Calculated properties

Within r2SCAN+rVV10, Tl2Ge2Se5 (No. 15) is found to have an effective mass of holes in the b direction of 0.89 m₀, a hole mass 7° off the c-axis of 1.6 m₀ and a mh* (7° from a*) of 2.0 m₀.

K5Hg3F12 (No. 189) was studied in r²SCAN, where its mean atomic volume equals 17.6 Å³ per atom.

Within r²SCAN, CuSCN (P63mc) is found to have a mh (∥ ab) of 1.3 m₀ and a mh* along c of 0.78 m₀.

Within r²SCAN, NbMnB3 (Cmcm) is found to have a max. atomic-sphere spin moment ms of 2.31 Bohr magnetons.